Formula, Symmetry, Case, Theory, Surface energy [J/m2]
SrZn₂Ge₂, I4/mmm, (104) face, DFT-r2SCAN, 0.71
ScCu₃Al₂, P6₃/mmc, (10-14) face, DFT-r2SCAN, 1.62